DFT results

LaRuSn₃ (100) (I4mm), 9.5 Å thin film
functional: DFT (LDA)
work function: 4.37 eV

Ba6NiAu (P-31c), (10-10) surface, 13.3 Å film
functional: DFT (r2SCAN)
work function: 2.33 eV